Within GGA-PBEsol, an As2AuBa2Pt(11-20) slab [P-6m2] (8.8 Å slab) is found to have an electron work function of 3.43 eV.
Within r²SCAN, a sheet of MoReS4 [Pmma] (2 layers) is found to have an electron work function of 4.55 eV.
Within GGA-PBE, a NiPtSn2Zr2(11-20) slab [R3m] (6.7 Å slab) is found to have an electron work function of 4.22 eV.
Within GGA-PBEsol, a thin (110)-oriented layer of W (≈9 Å thick, W → In substitution at the outermost W sites) is found to have an electron work function of 4.00 eV.